DFT results

## surface of dried amorphous SiO2, with exposed Si atoms under strain and 1.4 free OH per square nanometre, surface Si atom (bonded to 3 O, and to O of the adsorbate; 1.2 Å below the adsorbate-free surface's top heavy atom) beside reacted Hf(OMe)4 (split into C3H9HfO3 (on O and Si) and CH3O (on Si)), areal coverage of 0.69 per square nanometer
r2SCAN ΔSCF on r2SCAN+rVV10 geometries results
remark: its lab check passed, but had no case like this; one small patch, and a learned potential made the glass; the surface is metastable, as it has a lower form; other products may be lower
Si 2p3/2 XPS peak position on a binding-energy scale zeroed at the adsorbate-free surface's vacuum level and calibrated with one measured line: 107.84 eV
Si 2p3/2 relative binding energy (substrate line set to zero): -0.97 eV
Si 2p3/2 BE shift from the substrate line (initial-state part only): -0.97 eV
Si 2p3/2 final-state shift vs. the substrate line: 0.00 eV

## gas-phase ion-pair formation e⁻ + GaCl2(NMe2) → GaCl(NMe2)⁺ + Cl⁻ + e⁻
r2SCAN-D4//ωB97X-D3(BJ) results
remark: not checked against measurements
thermochemical threshold at 0 K: 8.06 eV

## a-InGaZnO (In:Ga:Zn = 1:4:1), O atom (bonded to 2 In, 1 Ga and 1 Zn; to 2 In and 1 Ga without the defect; 3.36 Å from the defect) at interstitial H (charge -1; as a hydroxyl; nearest metals Ga at 2.4 Å, Ga at 2.5 Å, In at 2.6 Å, Ga at 2.7 Å and In at 2.9 Å)
r2SCAN results
remark: such values missed their lab check; a learned potential made the glass; metals trap two of the electrons, and in HSE06 such forms are almost never as stable as charge +1; includes a lasting rearrangement of the glass; the sign means little, as η is near 1
oxygen-17 quadrupolar coupling C_Q: 2.87 MHz
quadrupolar asymmetry: 0.93

## Ru interstitial in a-Ta3N5, averaged over the lowest-energy site in each cell
PBEsol on r2SCAN geometries results
remark: not checked against measurements; a learned potential made the glass
(+4/+3) defect level above the top of the valence band: 0.20 eV
(+3/+2) defect level above the top of the valence band: 0.48 eV

## a Si dangling bond (backed by two C and one N) near the interface of nitrided SiO2 on 4H-SiC(11-20), 0.6 Å into the 4H-SiC from interface 1, total charge 0, reaction: Si-H → bare Si + H on a nearby anion
HSE06 + transition-state theory with a kT/h prefactor results
remark: one path at one site in one model; this method missed its lab check
log10(k_forward [s⁻¹]), ZPE included, at 125 °C: -22.7
log10(k_forward [s⁻¹]), ZPE included, at 400 °C: -7.9

## bare amorphous InGaZnO4, O atom (bonded to Mo) of intact adsorbed MoO2Cl2, coverage 0.86 per nm²
r2SCAN on r2SCAN+rVV10 geometries results
remark: one small patch, and a learned potential made the glass; partly dissociated, with a bond stretched by over 18%; at best metastable, as a reacted form is lower
O Bader charge (ground state): -0.71 e

## the gas-phase dissociation W(OMe)⁻ → W + OCH3⁻
ωB97M-V//ωB97X-D3(BJ) results
remark: not checked against measurements; includes a large, rough spin-orbit shift; a ground state's spin is unsure
fragmentation energy at 0 K: 3.40 eV

## otherwise H-saturated Ge(110) surface, band of the Ge-H stretch of GeH bonded to three Ge (one mode per cell) at the reacting site before the step GeH4(g) → GeH3* + H* (at two bonded surface atoms (bare Ge and bare Ge)), lateral cell size 1.4 nm²
r2SCAN+rVV10 results
avg. bond length (stretching bonds): 1.550 Å
Cartesian force constant of the bonded pair projected onto the bond axis: 14.3 eV/Å²

## F adatom layer on NiSi(111) terminated by both Ni and Si atoms, simulation cell of 1.16 nm² in the surface plane
RPBE//rev-vdW-DF2 results
remark: not checked against measurements; the surface itself rearranges; at best metastable in rev-vdW-DF2; lies above a mixture of thinner and denser layers in rev-vdW-DF2; may be far too high, as forms that rebuild the surface were set aside
average formation energy per adsorbate at a coverage of 13.0 nm⁻², relative to gas-phase F2: -3.39 eV

## pair of bare Mo(110) and, as its reference, amorphous TiO2 with 4.1 OH/nm², initial uptake of MoO2Cl2 after the inhibitor butylphosphonic acid (100 Pa; a full layer wherever it stays), P_prec = 10 Pa
transition-state theory on rev-vdW-DF2//r2SCAN+rVV10 (no better than guessing on published processes) results
remark: this method missed its lab check on sticking probabilities; first steps on ideal surfaces, not a film's selectivity; one patch of a glass that a learned potential made; this approach missed its lab check on selectivity
log10(R_Mo(110)/R_TiO2) for uptake at 250 °C: -23.2

## clean Ru(0001) surface, C atom (in C5H5; bonded to H and 2 C, and to Ru of the surface; one of 4 alike) of the adsorbed product of the step RuCp2 → Ru(C5H5)* + C5H5*, areal coverage of 0.99 per square nanometer
RPBE ΔSCF on r2SCAN+rVV10 geometries results
remark: not checked against measurements; the product may have lower forms
C 1s core-level shift relative to C bonded to H, 2 C and Ru in gas-phase RuCp2 (adsorbate-free surface's work function added): -1.12 eV

## solid In(C5H10NOS)3 (C5H10NOS has SMILES CCN(CC)C(=O)[S-]), molecular crystal, space group P-1, 2 formula units per primitive cell
r2SCAN+rVV10//rev-vdW-DF2 results
remark: the same calculation in rev-vdW-DF2 missed its lab check on differences between like compounds
energy of sublimation in the static-lattice approximation: 191.2 kJ/mol
ΔH_subl at T = 298 K: 186.9 kJ/mol

## O vacancy in the vicinity of the a-InGaZnO4/a-SiO2 interface, 3.3 Å into the amorphous InGaZnO4 from interface 1, total charge +1, reaction: H in the O vacancy → the vacancy + H on a nearby anion
HSE06 + transition-state theory with a kT/h prefactor results
remark: one path at one site in one model; the reactants have a lower arrangement; not checked against measurements
log10(k_forward [s⁻¹]), ZPE included, at 125 °C: -2.1
log10(k_forward [s⁻¹]), ZPE included, at 400 °C: 4.2

## Al(CH3)3···CH3CH(CH3)OH reactant complex on the gas-phase protonolysis pathway to Al(CH3CH(CH3)O)(CH3)2 + CH4, calculated as a singlet
ωB97X-D3(BJ) results
ΔS with respect to the free reactants at 298 K and 1 bar: -168.6 J/(mol K)
net charge of the first reactant fragment from Hirshfeld population analysis: -0.31 e

## tetragonal germanium dioxide, substitutional In impurity at the Ge site (In_{Ge}), direction-averaged, q = -1, n_def = 1e20 cm⁻³, carrier-phonon scattering not included
PBEsol (partly with r2SCAN force constants) + T-matrix and Boltzmann transport results
remark: the same calculation in r2SCAN missed its lab check on dopants that give free carriers
lattice thermal conductivity at 300 K with defect scattering from the mass difference only: 41.9 W m-1 K-1

## a-InGaZnO (In:Ga:Zn = 3:1:1), O atom (bonded to 3 In and 1 Zn; 3.17 Å from the defect) at an O vacancy holding one H (charge -1; as H on metal; the missing O was bonded to 3 In and 1 Ga; nearest metals Ga at 1.7 Å, In at 2.4 Å, In at 2.6 Å, In at 2.9 Å and In at 3.4 Å)
r2SCAN results
remark: not checked against measurements; a learned potential made the glass; it may ionize in a larger cell; metals trap two of the electrons, and in HSE06 such forms are almost never as stable as charge +1; includes a lasting rearrangement of the glass; without the cell's charged background, about 0.2 eV higher per unit of positive charge; with the core hole its sign may differ
initial-state O 1s core-level binding energy shift relative to the O average in the defect-free film: -0.47 eV
initial-state ΔBE(O 1s) vs. the same atom without the defect: -0.49 eV